Computed values

| compound | space group | system | method | remark | result |
|---|---|---|---|---|---|
| H_i in a-In-Ga-O (In:Ga = 1:5) | - | Δμ = 0 relative to ½H2, E_F = CBM, sample 8 with 180 atoms | DD-PBE0 | a learned potential made the glass; the activation energy is too high, to judge by measurements | E_form,min + E_mig (long-range), charge +1 1.28 eV |
| amorphous In-Ga-Zn-O (In:Ga:Zn = 2:1:1) | - | Zn atom (bonded to 4 O; 3.52 Å from the defect) at an O vacancy (charge 0; the missing O was bonded to 1 In, 1 Ga and 1 Zn; nearest metals Ga at 1.5 Å, In at 1.9 Å, Zn at 2.5 Å, Ga at 3.4 Å and Zn at 3.5 Å) | HSE06 on r2SCAN geometries | such values missed their lab check; a learned potential made the glass | C_Q(⁶⁷Zn) -39.5 MHz |
| Si(NHSiH3)2(NH2)-NHSiH3 + H3PO4 reaction in water (Si–N bond breaking, silicon nitride cluster model) | - | 3 additional explicit H₂O, etchant at 1 mol L⁻¹, associative reaction path | B3LYP-D4/C-PCM | this method missed its lab check; ωB97M-V's Si-N barriers are far below those from measured etch rates | Gibbs free energy at 25 °C of the upper point relative to the lower point (points taken from the ωB97M-V barrier) 44.4 kJ mol⁻¹ |
| gaseous AsH2I⁺ | - | doublet, cation of: iodoarsine | ωB97X-D3(BJ) | the ion may have a lower form | Hirshfeld charge on As 0.45 e; partial charge per H atom (Hirshfeld) 0.09 e; Hirshfeld charge on I 0.37 e; net Hirshfeld spin population at the As site 0.54; integrated spin density on each H atom (Hirshfeld partitioning) 0.05; net Hirshfeld spin population at the I site 0.37 |
| amorphous SiO2 with 4.1×10¹⁴ OH/cm² | - | reaction [C4H9O3P]H* + Hf(MeCp)2Me(OMe) → [C4H9O3P]Hf(MeCp)2(OMe)* + CH4 (Hf(MeCp)2Me(OMe) = methoxo(methyl)bis(methylcyclopentadienyl)hafnium) at a full inhibitor layer of butylphosphonic acid (bound by BuPO3H2 + OH* → PC4H10O3* + H2O; 3.4 per nm²), less one molecule per cell,, 1.45 nm² of surface per supercell | rev-vdW-DF2//r2SCAN+rVV10 | not checked against measurements; one patch of a glass that a learned potential made; the slab has a lower form | final-state energy with products adsorbed, relative to reactants at infinite separation -2.06 eV; reaction energy from the separated reactants to the separated products -1.90 eV |
| ordered Hf0.5Zr0.5O2 | Pc | hafnium-site cobalt, overall spin moment 4 μB when the defect charge is -1, 3 μB when it is -2 | hybrid DFT (HSE06) | - | mass-weighted lattice relaxation ΔQ between the -1 and -2 charge states 2.20 amu^½ Å; maximum ionic displacement between the -1 and -2 charge states 0.17 Å |
| TiN (100), bare | - | reaction MoCl5 → MoCl4* + Cl* at a full inhibitor layer of methanethiol (bound by MeSH → CH3S* + ½ H2; 6.2 per nm²), A = 1.78 nm², P = 10 Pa | transition-state theory on optB88-vdW//r2SCAN+rVV10 | not checked against measurements; from a constrained structure, not a true saddle; other bonds change too; the rate leaves out the wait in a deeper state, so may be far too fast; the top may be a constrained point on the way into the layer; with estimated vibrations | log10 k_r (reverse reaction, k_r in s⁻¹) at 400 °C 4.7 |
| tetragonal-phase HfO2 with space group P42/nmc | - | in-plane lattice fixed to the polar phase's (111) plane at -1% biaxial strain, most stable orientation of this phase | r2SCAN+rVV10 | - | V/N_cation 32.79 Å^3; mean of the two in-plane normal stresses (positive in tension) -2.0 GPa |